HSEsol gives a two-dimensional (2D) nanosheet of MoSeTe a theoretical E_gap of 1.75 eV.
optB86b-vdW gives aluminum niobate (space group #115) a theoretical E_gap of 2.26 eV.